Calculated properties

1. BiSAt (P2$_1$/m), uniaxially strained by +4.5% along [100]: r2SCAN+D3(BJ) maximum first-shell At–neighbour separation r$_{max}$ 3.414 Å, strain averaged over the two transverse directions -0.996 %